Simulation summary

tetragonal Ge3Si5 (#115), Si(Ge)[0] center (site 1 of 2), 32-atom cell, Ge-rich | r2SCAN | formation enthalpy -0.05 eV